Computed values

LAK + Boltzmann transport with a constant relaxation time gives Ca2Cu2Ga in Immm (r2SCAN structure, axes a < b < c) (remark: the same calculation in r2SCAN missed its lab check on Hall coefficients for a constant mean free path; the mean Hall coefficient's sign depends on the scattering that is assumed; so anisotropic that a polycrystal's value can lie far from the mean) an ordinary low-field Hall coefficient RH for B ∥ a at 295 K (negative for electrons) of -2.54 ×10⁻¹⁰ m³/C, a low-field ordinary Hall constant at 295 K for a field applied along the b direction (positive if hole-like) of 0.789 ×10⁻¹⁰ m³/C, a low-field ordinary Hall coefficient RH at 295 K for B ∥ c of 1.56 ×10⁻¹⁰ m³/C and an ordinary ⟨RH⟩ (295 K, B → 0, orientation average) of -0.065 ×10⁻¹⁰ m³/C.